{"formula": "the aqueous cleavage of the Si-N bond of Si(NH2)3-N(SiH3)2 (a cluster model of silicon nitride) by HF with acetic acid", "case": "3 further explicit waters, etchant at 1 mol/L, its parts already together, an alternative to the lowest path found, associative path", "xc": "ωB97M-V/C-PCM//B3LYP-D4", "remark": "this method missed its lab check; ωB97M-V's Si-N barriers are far below those from measured etch rates", "overall free-energy barrier ΔG‡ (25 °C, largest climb from the reactants or any earlier minimum) [kJ mol⁻¹]": 99.4}
{"formula": "Ge(GeH₃)₃–OH + HCl reaction in water (Ge–O cleavage, cluster model of Ge)", "case": "microsolvated by 3 additional H2O, c(preassociated etchant) = 1 mol/L, direct path without an adduct", "xc": "r²SCAN-D4/SMD//B3LYP-D4", "remark": "this method missed its lab check", "effective activation Gibbs energy at 25 °C (maximum rise above the lowest preceding minimum, reactants and off-path minima included) [kJ mol⁻¹]": 28.0, "log10 k (Eyring, per bond, k in s⁻¹, 25 °C, 1 M preassociated etchant)": 7.9}
{"formula": "Ge-Si bond oxidation in SiGe (modeled as a GeH(SiH₃)(OH)-SiH₃ cluster) by peracetic acid (PAA) in aqueous solution", "case": "3 additional explicit water molecules, 1 M etchant, stepwise oxidation", "xc": "r²SCAN-D4/SMD//B3LYP-D4", "remark": "this method missed its lab check; ωB97M-V's barriers for Ge and SiGe are far above those from measured etch rates", "overall free-energy barrier ΔG‡ (25 °C, largest climb from the reactants or any earlier minimum) [kJ mol⁻¹]": 67.5, "log10 of the Eyring rate constant per bond (s⁻¹) at 25 °C and 1 M etchant": 1.0}
{"formula": "the aqueous cleavage of the Si-O bond of Si(OH)3-OB(OH)2 (a cluster model of borosilicate glass) by HF with H3O⁺", "case": "3 further explicit waters, etchant at 1 mol/L, its parts already together, associative path", "xc": "LC-ωPBE-D3(BJ)/SMD//B3LYP-D4", "remark": "this method missed its lab check", "overall free-energy barrier ΔG‡ (25 °C, largest climb from the reactants or any earlier minimum) [kJ mol⁻¹]": 62.0, "log10 k (Eyring, per bond, k in s⁻¹, 25 °C, 1 M preassociated etchant)": 1.9}
{"formula": "Si–Si bond cleavage in the SiGe cluster model SiH(GeH₃)₂-SiH₃ by F⁻ in aqueous solution", "case": "3 additional explicit water molecules, 1 M etchant, associative mechanism", "xc": "ωB97M-V/C-PCM//B3LYP-D4", "remark": "this method missed its lab check", "overall free-energy barrier ΔG‡ (25 °C, largest climb from the reactants or any earlier minimum) [kJ mol⁻¹]": 104.9, "log10 of the Eyring rate constant per bond (s⁻¹) at 25 °C and 1 M etchant": -5.6}
{"formula": "breaking of the Si-N bond by F⁻(aq) in silicon nitride modeled as the cluster Si(NH₂)₂(OH)-NHSiH₃", "case": "3 additional explicit water molecules, 1 M etchant, associative mechanism", "xc": "ωB97M-V/C-PCM//B3LYP-D4", "remark": "this method missed its lab check; ωB97M-V's Si-N barriers are far below those from measured etch rates", "overall free-energy barrier ΔG‡ (25 °C, largest climb from the reactants or any earlier minimum) [kJ mol⁻¹]": 74.9, "log10 of the Eyring rate constant per bond (s⁻¹) at 25 °C and 1 M etchant": -0.3}
{"formula": "aqueous Sn-O scission with NH₃ as the etching species (Sn(OH)₃-OSn(OH)₃ cluster for SnO₂)", "case": "pathway with the entering group first bound to the metal, at 1 M etchant with 3 more explicit waters", "xc": "PBE0-D3(BJ)/SMD//B3LYP-D4", "remark": "this method missed its lab check; the metal has fewer neighbors than in many solids, so may react far more easily than its film; the metal may hold too few waters; ωB97M-V's barriers on metals are below measured ones; forms with a further bridge, which can be much lower, were left out", "overall free-energy barrier ΔG‡ (25 °C, largest climb from the reactants or any earlier minimum) [kJ mol⁻¹]": 52.6, "log10 of the Eyring rate constant per bond (s⁻¹) at 25 °C and 1 M etchant": 3.6}
{"formula": "aqueous-phase Si-H cleavage reaction between NH₃ and the SiH(SiH₃)₂-H cluster representing silicon", "case": "microsolvated by 3 extra waters, 1 mol/L etchant, direct reaction without forming an adduct, not the most favorable path found", "xc": "LC-ωPBE-D3(BJ)/SMD//B3LYP-D4", "remark": "this method missed its lab check", "overall free-energy barrier ΔG‡ (25 °C, largest climb from the reactants or any earlier minimum) [kJ mol⁻¹]": 164.4}
{"formula": "aqueous cleavage of the Si-O bond of Si(OSiH3)2(CH3)-OSiH3 (a cluster model of a low-k organosilicate) by HF with acetic acid", "case": "microsolvated by 3 additional H2O, c(preassociated etchant) = 1 mol/L, associative path", "xc": "LC-ωPBE-D3(BJ)/SMD//B3LYP-D4", "remark": "this method missed its lab check", "overall free-energy barrier ΔG‡ (25 °C, largest climb from the reactants or any earlier minimum) [kJ mol⁻¹]": 73.9, "log10 k (Eyring, per bond, k in s⁻¹, 25 °C, 1 M preassociated etchant)": -0.1}
{"formula": "the aqueous cleavage of the In-Sb bond of In(OH)2(H2O)-SbH2 (a cluster model of InSb) by HBr", "case": "3 further explicit waters, etchant at 1 mol/L, its parts already together, direct path with no adduct", "xc": "LC-ωPBE-D3(BJ)/SMD//B3LYP-D4", "remark": "this method missed its lab check; a lower path may exist; the metal has fewer neighbors than in many solids, so may react far more easily than its film; the metal may hold too few waters; ωB97M-V's barriers on metals are below measured ones", "effective activation Gibbs energy at 25 °C (maximum rise above the lowest preceding minimum, reactants and off-path minima included) [kJ mol⁻¹]": 134.3, "log10 k (Eyring, per bond, k in s⁻¹, 25 °C, 1 M preassociated etchant)": -10.7}
{"formula": "reaction in which H₃PO₄ in water splits the Si–N bond of SiF-NH at one vertex of a Si₄(NH)₆ cage mimicking silicon nitride (all other vertices bearing H)", "case": "extra explicit waters: 3, etchant: 1 M, mechanism: associative, path: alternative to the lowest found", "xc": "LC-ωPBE-D3(BJ)/SMD//B3LYP-D4", "remark": "this method missed its lab check; ωB97M-V's Si-N barriers are far below those from measured etch rates", "overall free-energy barrier ΔG‡ (25 °C, largest climb from the reactants or any earlier minimum) [kJ mol⁻¹]": 25.4}
{"formula": "the aqueous oxidation of the Si-Si bond of SiH2(OH)-SiH2OH (a cluster model of silicon) by peracetic acid", "case": "3 further explicit waters, etchant at 1 mol/L, multistep oxidation", "xc": "PBE0-D3(BJ)/SMD//B3LYP-D4", "remark": "this method missed its lab check", "overall free-energy barrier ΔG‡ (25 °C, largest climb from the reactants or any earlier minimum) [kJ mol⁻¹]": 60.7, "log10 of the Eyring rate constant per bond (s⁻¹) at 25 °C and 1 M etchant": 2.2}